DFT results

Crystal, Space group, Method, Calculated energy band gap [eV]
orthorhombic Sr2MgAs2, Cmc2_1, hybrid DFT (HSE06), 1.84
tetragonal Zn2SnSe4, I-4, hybrid DFT (HSE06), 1.77